DFT results

With RPBE ΔSCF on r2SCAN+rVV10 geometries, we obtain for a surface Ta atom (bonded to 5 N, and to F of the adsorbate; 0.5 Å below the adsorbate-free surface's top heavy atom; one of 3 alike) beside reacted ClF3 (split into Cl (on Ta) and 3 × F (on Ta)) on TaN(100) (cubic, clean, distorted) (θ = 0.65 nm⁻²) (remark: its lab check passed, but had no case like this; the thin slab distorts; the surface is metastable, as it has a lower form; the slab is probably too thin, so it may be 0.4 eV off; its calibration, in a metal, may not carry over; other products may be lower) a core-level Ta 4f7/2 binding energy (from the Fermi level, calibrated to one measured line) of 24.18 eV.